DFT results

formula  case  functional  remark  thermochemical threshold at 0 K [eV]
the gas-phase dissociative electron attachment e⁻ + AlMe2(OH2) → AlMe2⁻ + H2O  -  PBE0-D3(BJ)//ωB97X-D3(BJ)  not checked against measurements  -0.26
dissociative electron attachment to gas-phase Si(O)H$_{2}$ yielding O⁻ and SiH$_{2}$  -  CCSD(T)//ωB97X-D3(BJ)  not checked against measurements  4.85
gas-phase dissociative electron attachment e⁻ + RuCpH(CO)2 → RuCp(CO)2⁻ + H  -  PBE0-D3(BJ)//ωB97X-D3(BJ)  not checked against measurements  1.29
gas-phase dissociative ionization e⁻ + SnCl3(dmae) → SnCl3 + dmae⁺ (rearranged) + 2 e⁻  dmae: 2-dimethylaminoethoxo  B2GP-PLYP-D3(BJ)//ωB97X-D3(BJ)  not checked against measurements  8.61
gas-phase EI fragmentation pathway YCl$_{2}$I + e⁻ → YCl$_{2}$ + I⁺ + 2e⁻  -  CCSD(T)//ωB97X-D3(BJ)  not checked against measurements; includes a large, rough spin-orbit shift  14.08
gas-phase dissociative ionization e⁻ + RhCp(CO)(CNMe) → RhCp(CNMe)⁺ + CO + 2 e⁻  CNMe: methyl isocyanide  ωB97M-V//ωB97X-D3(BJ)  not checked against measurements; far from the other functionals  8.01
gas-phase ion-pair formation e⁻ + ZnEt(OSiH3) → Zn(OSiH3)⁻ + C2H5⁺ + e⁻  -  PBE0-D3(BJ)//ωB97X-D3(BJ)  not checked against measurements  9.02
gas-phase dissociative electron attachment e⁻ + LaHEt2 → LaHEt + C2H5⁻  -  r²SCAN-D4//ωB97X-D3(BJ)  not checked against measurements  2.90
gas-phase dissociative ionization e⁻ + AlMe2Et → AlMe2 + C2H5⁺ + 2 e⁻  -  r²SCAN-D4//ωB97X-D3(BJ)  not checked against measurements  11.25
formation of the SiO⁺/I⁻ ion pair in electron collisions with free SiOI molecules  -  ωB97M-V//ωB97X-D3(BJ)  not checked against measurements  8.93
reaction CH$_{3}$CHF(g) + e⁻ → CH$_{3}$CF⁺(g) + H(g) + 2e⁻  parent molecule: 1-fluoroethyl radical  PBE0-D3(BJ)//ωB97X-D3(BJ)  not checked against measurements  12.61
gas-phase dissociative ionization e⁻ + AlH2(OtBu) → AlH(OtBu) + H⁺ + 2 e⁻  -  ωB97M-V//ωB97X-D3(BJ)  not checked against measurements  17.10
electron-induced cleavage of a free W(CF$_{3}$)F$_{5}$ molecule into neutral WF$_{5}$, the CF$_{3}$⁺ fragment ion and 2 outgoing electrons  -  B2GP-PLYP-D3(BJ)//ωB97X-D3(BJ)  not checked against measurements  10.81
electron-induced cleavage of a free Te(SiH$_{3}$)$_{2}$ molecule into neutral Te(SiH$_{3}$), the SiH$_{3}$⁺ fragment ion and 2 outgoing electrons  -  ωB97M-V//ωB97X-D3(BJ)  not checked against measurements  10.65
electron-induced cleavage of a free FeH(CO)$_{2}$ molecule into neutral FeH(CO), the CO⁺ fragment ion and 2 outgoing electrons  -  B2GP-PLYP-D3(BJ)//ωB97X-D3(BJ)  not checked against measurements; a ground state's spin is unsure; spin-contaminated  14.39
gas-phase EI fragmentation pathway RhF$_{2}$(NH$_{2}$) + e⁻ → RhF(NH$_{2}$) + F⁺ + 2e⁻  -  CCSD(T)//ωB97X-D3(BJ)  not checked against measurements; a ground state's spin is unsure  20.84